First-principles data

Formula, System, Method, Remark, Y 3d binding energy shift relative to defect-free bulk in the initial-state approximation (single atom 4.5 Å from the defect centre) [eV], Y 3d binding energy shift relative to defect-free bulk in the initial-state approximation (single atom 4.6 Å from the defect centre) [eV], Y 3d binding energy shift relative to defect-free bulk in the initial-state approximation (single atom 4.8 Å from the defect centre) [eV]
cubic Y2O3, "vacancy-Hf pair (V(O)–Hf(Y)), q = -1, 6-fold coordinated Y site, host Y–O bond lengths 2.25–2.33 Å", r2SCAN meta-GGA, "such values missed their lab check, which had only other elements", -0.38, -0.34, -0.38